We ran HSE06 hybrid DFT on a nitrogen-on-aluminum antisite defect (N_Al) in 2H-AlN (charge -1, spin 1/2, about Cs symmetry, nucleus: Al with 4 N at 1.87 to 1.95 Å, 2.33 Å from the atom with the most spin, mean of 2 alike) (remark: the isotropic part lacks core polarization) and found that its smallest-magnitude principal value of the ²⁷Al hyperfine tensor is 9.89 MHz, its principal ²⁷Al hyperfine coupling of second-largest magnitude is 10.7 MHz and its ²⁷Al principal hyperfine constant Aii (largest in magnitude) is 15.4 MHz.
When D022 Al3V (space group I4/mmm) ((100) top surface, current in that plane and perpendicular to [010], single crystal with fully diffuse surfaces, D022 structure) is calculated with r²SCAN + a Boltzmann size-effect model (remark: not checked against measurements; its bulk resistivity comes from a calculation that missed its lab check), the electrical resistivity at T = 295 K for a square cross-section interconnect line with 5 nm width is 136 μΩ·cm, the electrical resistivity at T = 295 K for a square cross-section interconnect line with 10 nm width is 90.1 μΩ·cm and the electrical resistivity at T = 295 K for a square cross-section interconnect line with 20 nm width is 63.6 μΩ·cm.